r2SCAN run on CuCNSe [P63mc] finished: harmonic average of the effective mass of holes over crystal directions = 0.581 mₑ
PBEsol run on HfAuIn [F-43m] finished: harmonic average of the effective mass of holes over crystal directions = 0.537 mₑ, modulus of rigidity (Hill average) = 58.26 GPa, VRH Young's modulus = 151.7 GPa, single-crystal elastic constant C11 = 187.6 GPa, single-crystal elastic constant C12 = 97.40 GPa
PBEsol run on AgBO2 (silver metaborate) [C2/m] finished: harmonic average of the effective mass of holes over crystal directions = 1.954 mₑ
LDA run on Rb2CdGeS4 [I-4] finished: harmonic average of the effective mass of holes over crystal directions = 0.849 mₑ
PBEsol+D3(BJ) run on KNa2P [Fm-3m] finished: harmonic average of the effective mass of holes over crystal directions = 0.350 mₑ, modulus of rigidity (Hill average) = 20.84 GPa, VRH Young's modulus = 50.09 GPa, single-crystal elastic constant C11 = 49.13 GPa, single-crystal elastic constant C12 = 17.38 GPa
r2SCAN run on BaSrIrNiO6 [F-43m] (remark: doubtful) finished: harmonic average of the effective mass of holes over crystal directions = 1.922 mₑ
r²SCAN+D3(BJ) run on LiTlO [R-3m] (remark: doubtful) finished: harmonic average of the effective mass of holes over crystal directions = 0.891 mₑ
BLYP run on Ca2Sc2O5 [P4/mmm] finished: harmonic average of the effective mass of holes over crystal directions = 1.217 mₑ
SOGGA11 run on Hf3SnS8 [P2] finished: harmonic average of the effective mass of holes over crystal directions = 0.504 mₑ
PBEsol run on Ca2PtSe [R-3m] finished: harmonic average of the effective mass of holes over crystal directions = 0.234 mₑ, modulus of rigidity (Hill average) = 27.50 GPa, VRH Young's modulus = 70.73 GPa, single-crystal elastic constant C11 = 88.20 GPa, single-crystal elastic constant C12 = 31.42 GPa
r2SCAN run on K3In2Br5 [I4/mmm] finished: harmonic average of the effective mass of holes over crystal directions = 0.445 mₑ
r²SCAN+D4 run on Zn4Se2STe [Pm] finished: harmonic average of the effective mass of holes over crystal directions = 0.313 mₑ
r2SCAN run on RbBaBO3 [C2/m] (remark: doubtful) finished: harmonic average of the effective mass of holes over crystal directions = 3.903 mₑ
r2SCAN run on In5Al2Sb7 [I-4m2] finished: harmonic average of the effective mass of holes over crystal directions = 0.082 mₑ
MS-B86bl run on CaSiAs2 [I-42d] finished: harmonic average of the effective mass of holes over crystal directions = 0.309 mₑ
r²SCAN+D3(BJ) run on AlSbSiS [P3m1] (remark: doubtful) finished: harmonic average of the effective mass of holes over crystal directions = 0.222 mₑ
r2SCAN run on Hf2SiGe3N8 [C2/m] finished: harmonic average of the effective mass of holes over crystal directions = 0.466 mₑ, enthalpy of mixing ΔH_mix from the R-3m end members Si3Ge3N8 and Hf3Ge3N8 = 113.4 meV atom⁻¹
r2SCAN run on MnCd3Se4 [P-42m] finished: harmonic average of the effective mass of holes over crystal directions = 0.420 mₑ, ω_max(Γ) of the simulation cell = 226.6 cm⁻¹, maximum local spin moment = 4.444 μB
PBEsol+D3(BJ) run on CsLiCdS2 [I-4m2] finished: harmonic average of the effective mass of holes over crystal directions = 0.604 mₑ
rVV10 run on CuAgHgI4 [I-4] finished: harmonic average of the effective mass of holes over crystal directions = 0.347 mₑ, enthalpy of mixing ΔH_mix from the I-42m end members Ag2HgI4 and Cu2HgI4 = -2.553 meV atom⁻¹
TPSS run on Ga3AlAsSb3 [Pmm2] (remark: doubtful: the gap is so narrow that the bands may be inverted) finished: harmonic average of the effective mass of holes over crystal directions = 0.059 mₑ
r2SCAN run on AgAlSnS4 [I-4] finished: harmonic average of the effective mass of holes over crystal directions = 1.785 mₑ
PBEsol run on MgHg2Zn5Te8 [P3m1] finished: harmonic average of the effective mass of holes over crystal directions = 0.129 mₑ, modulus of rigidity (Hill average) = 18.50 GPa, VRH Young's modulus = 48.84 GPa, single-crystal elastic constant C11 = 70.69 GPa, single-crystal elastic constant C12 = 34.19 GPa
PBEsol+U run on KMg2BO3Br2 [R32] finished: harmonic average of the effective mass of holes over crystal directions = 2.176 mₑ
r2SCAN run on CaZnPH [R-3m] finished: harmonic average of the effective mass of holes over crystal directions = 0.322 mₑ
r2SCAN run on Ga4Al3Sb7 [R3m] finished: harmonic average of the effective mass of holes over crystal directions = 0.119 mₑ
mBJ run on Cs2Al2N2S [C2/m] (remark: doubtful) finished: harmonic average of the effective mass of holes over crystal directions = 1.106 mₑ
GLLB-SC run on SrSnF6 [Fm-3m] (remark: doubtful) finished: harmonic average of the effective mass of holes over crystal directions = 1.430 mₑ
PBEsol run on Al3As2Sb [Imm2] (remark: doubtful) finished: harmonic average of the effective mass of holes over crystal directions = 0.217 mₑ
PBEsol run on ScGa2AlN4 [I-4] finished: harmonic average of the effective mass of holes over crystal directions = 2.632 mₑ, modulus of rigidity (Hill average) = 73.99 GPa, VRH Young's modulus = 194.9 GPa, single-crystal elastic constant C11 = 235.7 GPa, single-crystal elastic constant C12 = 145.5 GPa
r²SCAN+rVV10 run on InGeO3 [P-31m] finished: harmonic average of the effective mass of holes over crystal directions = 0.842 mₑ
rVV10 run on CaOCl [C2/m] (remark: doubtful) finished: harmonic average of the effective mass of holes over crystal directions = 2.346 mₑ